First-principles data

Formula	Space group	System	Method	Remark	Result
lanthanum iridium copper silicide La₂Ir₄CuSi₃	P4̄m2	neutral silicon vacancy (4-fold site), 30-atom cell	r2SCAN+SOC	-	density of states within about 0.4 eV of the Fermi energy 0.405 states/eV per atom
Ag7Cu3	P4/mmm	(110) surface, 4.0 Å film	r2SCAN	-	mean nearest-neighbour (NN) spacing 2.660 angstrom; extent of the slab's atomic coordinates along the surface normal 2.464 angstrom; smallest interatomic separation 2.425 angstrom
strontium gold germanide SrAu₂Ge₂	P4/nmm	(110) face, 6.7 Å film	r2SCAN	-	mean nearest-neighbour (NN) spacing 2.744 angstrom; extent of the slab's atomic coordinates along the surface normal 4.773 angstrom; smallest interatomic separation 2.565 angstrom
CrAu12In3	P4/mmm	-	PBEsol+DMFT	-	maximum dynamically screened moment of a d shell in the paramagnetic state 4.504 μB; largest unscreened (instantaneous) d-shell local moment 4.562 μB
hafnium molybdenum germanide Hf₂Mo₃Ge₄	P2₁/c	(010) face, 10.2 Å film	HSE06	-	calculated bandgap 0.00 eV
cadmium phosphide CdP₂	Pna2₁	gold on the cadmium site, 1 in 8	LDA	doubtful: it includes the strain energy of another functional's geometry	substitution energy E_sub 0.83 eV
La-Y-Hf compound La₂Y₂Hf₃	Amm2	-	MS0	-	density of states within about 0.4 eV of the Fermi energy 1.344 states/eV per atom; excess enthalpy over a mechanical mixture of I4/mmm Y₄Hf₃ and I4/mmm La₄Hf₃ 12.41 meV/atom
In2GaP2Sb	Cm	(010) surface, 8.4 Å film	r2SCAN+SOC	-	electron affinity (EA) 3.81 eV